Calculated properties

Crystal & Space group & System & Method & Result \\
\hline
Ca2CoO3Br & P4/nmm & - & HSE06+D3(BJ) & enthalpy of formation -2.4 eV per atom \\
AuPbBi & P3m1 & - & GGA-PBEsol & mean atomic volume 28 A^3/atom \\
InCl₃ & Immm & pressurized to 2 GPa & mTASK & theoretical band gap 4.1 eV \\
C14 TaCo₂ & - & (0001) in-plane biaxial strain of +1%, no out-of-plane cell relaxation & GGA-PBEsol & electronic density of states near the Fermi level (within about 0.4 eV) 1.462 states/eV per atom; strain energy per atom 4.743 meV/atom; mean biaxial stress (tension positive) 6.226 GPa \\